Computed values

Q: What does rev-vdW-DF2 give for the transition state for diffusion of B into the N-terminated ε-TaN(10-11) surface (1.2 B atoms/nm², between its most stable site on the surface and that up to 2.15 Å deep) (remark: the saddle leads to a state with a displaced host atom)?
A: The vibrational frequency of B in the fixed host (lower of two modes across the path) is 417 cm⁻¹ and the vibrational frequency of B in the fixed host (higher of two modes across the path) is 813 cm⁻¹.